Calculated properties

HSE06 gives AgCdI3 in R-3 an E_f of -0.57 eV per atom.